crystal, symmetry, method, result
NbV₃Te₈, R-3m, rVV10, elastic constant C13 15.06 GPa; elastic constant C33 44.97 GPa; elastic constant C44 9.41 GPa; maximum site-projected spin moment 1.250 Bohr magnetons; Poisson's ratio from the Hill-averaged bulk and shear moduli 0.277
SrNiCuSi, R3m, DFT (PBEsol), elastic constant C13 26.68 GPa; elastic constant C33 117.4 GPa; elastic constant C44 16.46 GPa; Poisson's ratio from the Hill-averaged bulk and shear moduli 0.296; polycrystalline longitudinal sound velocity 4.883 km s⁻¹; transverse sound velocity vt of the polycrystalline aggregate 2.630 km s⁻¹
AgCu2MnSe4, I-42m, DFT (PBEsol), elastic constant C13 64.15 GPa; elastic constant C33 73.45 GPa; elastic constant C44 13.01 GPa; maximum site-projected spin moment 2.596 Bohr magnetons; Poisson's ratio from the Hill-averaged bulk and shear moduli 0.422
Mn₂Bi₃, R-3c, DFT (PBEsol), elastic constant C13 35.29 GPa; elastic constant C33 77.57 GPa; elastic constant C44 37.67 GPa; maximum site-projected spin moment 3.163 Bohr magnetons; Poisson's ratio from the Hill-averaged bulk and shear moduli 0.279; polycrystalline longitudinal sound velocity 2.771 km s⁻¹